L12 ZrPt3 (space group Pm-3m)
functional: r²SCAN-L
formation energy: -1.02 eV/atom
lab value: ZrPt3 (P63/mmc): formation enthalpy = -552 kJ/mol (298 K)

Ag3 Zn1 (space group Pm-3m, No. 221)
functional: rVV10
formation energy: -0.02 eV/atom

Si1 Y2 Zn1 (space group Amm2, No. 38)
functional: r²SCAN-L
remark: doubtful: it includes the strain energy of another functional's geometry
formation energy: -0.63 eV/atom

Cs2 F5 Mo1 (space group P4/mmm, No. 123)
functional: vdW-DF2
remark: not the ground state
formation energy: -2.88 eV/atom

Ge1 Li1 Ru1 Ta1 (space group F-43m, No. 216)
functional: GGA-PBEsol
formation energy: -0.42 eV/atom

Al3 Ga3 Y2 (space group Pmmm, No. 47)
functional: r²SCAN
formation energy: -0.49 eV/atom

Ru2 Sb1 Zr1 (space group P4/mmm, No. 123)
functional: GGA-PBEsol
formation energy: -0.43 eV/atom

C3 Si2 V1 (space group P3m1, No. 156)
functional: RPA@PBEsol
remark: doubtful: it includes the strain energy of another functional's geometry
formation energy: -0.03 eV/atom

Mn4 S1 Se1 Te3 Zn1 (space group Cm, No. 8)
functional: HSE
remark: not the ground state
formation energy: -0.80 eV/atom

Ni2 V1 Zn1 (space group P4/mmm, No. 123)
functional: r²SCAN
formation energy: -0.22 eV/atom

Ga1 Pd1 Ru1 Zr1 (space group I-4m2, No. 119)
functional: HSE
formation energy: -0.81 eV/atom

Ga3 Rh2 Y1 (space group P6/mmm, No. 191)
functional: optB88-vdW
remark: doubtful: it includes the strain energy of another functional's geometry
formation energy: -0.66 eV/atom

Co3 Fe1 Sn8 (space group P422, No. 89)
functional: vdW-DF-C09
remark: doubtful: it includes the strain energy of another functional's geometry
formation energy: -0.04 eV/atom

Ca1 Cd2 Pt4 Y3 (space group C2, No. 5)
functional: r²SCAN+SOC
remark: doubtful: it includes the strain energy of another functional's geometry
formation energy: -1.00 eV/atom

Au1 Li1 Pb1 Te2 (space group P2/c, No. 13)
functional: N12
remark: doubtful: it includes the strain energy of another functional's geometry
formation energy: -0.35 eV/atom

NbZr2TiN2 (space group Amm2)
functional: MS0
remark: doubtful: it includes the strain energy of another functional's geometry
formation energy: -1.21 eV/atom

Mg2 S2 Se1 Te3 Zn4 (space group C2, No. 5)
functional: r²SCAN
formation energy: -0.91 eV/atom

In4P2BiSb (space group P3m1)
functional: optB88-vdW
formation energy: -0.04 eV/atom

BiGaO3 (space group Cm)
functional: HSE
formation energy: -1.56 eV/atom

Sc2Te3 (space group R-3c)
functional: r²SCAN+D3(BJ)
formation energy: -1.43 eV/atom

B1 Ba1 O3 Rb1 (space group C2/m, No. 12)
functional: OFR2
formation energy: -2.46 eV/atom

SrNaN (space group I4mm)
functional: PET-OMAD-S+D3(BJ) (machine-learned potential)
formation energy: 0.06 eV/atom

Al1 Ga3 N4 (space group Pmm2, No. 25)
functional: GGA-PBEsol
formation energy: -0.80 eV/atom

Ir1 Ru3 (space group Imm2, No. 44)
functional: r²SCAN+SOC
remark: doubtful: it includes the strain energy of another functional's geometry
formation energy: -0.05 eV/atom

Sn1 Ta2 Te8 W1 (space group P3m1, No. 156)
functional: DFT-LDA
formation energy: -0.14 eV/atom

As1 Au1 O5 Zr1 (space group C2/c, No. 15)
functional: r²SCAN+rVV10
formation energy: -1.87 eV/atom

In2 Ir1 Mg4 Pt1 (space group P-6m2, No. 187)
functional: PET-OMat-S (machine-learned potential)
formation energy: -0.44 eV/atom

Ba1 Hf1 N2 O8 (space group C2/m, No. 12)
functional: r²SCAN
formation energy: -1.41 eV/atom

Au1 C2 K1 (space group P4/mmm, No. 123)
functional: r²SCAN
formation energy: 0.06 eV/atom

Al3 In2 P4 Sb1 (space group R3m, No. 160)
functional: mBEEF
remark: doubtful: it includes the strain energy of another functional's geometry
formation energy: -0.43 eV/atom

As2 Bi1 H3 Sr3 Zn3 (space group R3, No. 146)
functional: PET-OMAD-S (machine-learned potential)
formation energy: -0.65 eV/atom

Fe1 Ru1 Sn1 Zr1 (space group F-43m, No. 216)
functional: AM05
formation energy: -0.44 eV/atom